Simulation summary

Al₈GeP₇ [P-4m2], dopants far apart | DFT-PBE | minimum Ge–Ge separation: 5.647 Å